DFT results

With LAK on r2SCAN geometries, we obtain for an H atom (neighbours Ga at 1.61 Å (which has 4 O), In at 1.98 Å (5 O); nearest O at 2.45 and 2.50 Å) at an O vacancy holding one H (charge -1; as H on metal; the missing O was bonded to 2 In, 1 Ga and 1 Zn; nearest metals In at 2.1 Å, Ga at 2.1 Å, Zn at 2.2 Å, In at 2.3 Å and Zn at 3.3 Å) in InGaZnO4 in the amorphous phase (remark: such values missed their lab check, which had only other elements; a learned potential made the glass; it may ionize in a larger cell; metals trap two of the electrons, and in HSE06 such forms are almost never as stable as charge +1) an electric quadrupole coupling constant C_Q of the ²H nucleus of 0.065 MHz and a η (EFG) of 0.51.